| compound | space group | system | method | remark | result |
|---|---|---|---|---|---|
| AuPd₄W | Pmmm, #47 | - | DFT (PBEsol) | - | average DOS within approximately ±0.4 eV of the Fermi level 0.588 states/eV per atom |
| GaIn₄AsSb₄ | R3m, #160 | neutral As on the In site (AsIn) (site 1 of 4), 30-atom cell, from the pure elements | DFT-LDA | doubtful: it includes the strain energy of another functional's geometry | E_f 1.35 eV |